cubic Mg2Ge (111)/trigonal InSiTe3 (0001) junction
functional: r2SCAN+rVV10
work of separation per unit area: 0.44 J/m^2
shortest nearest-neighbour distance across the interface: 2.89 angstrom
interface dipole potential step ΔV: -1.22 eV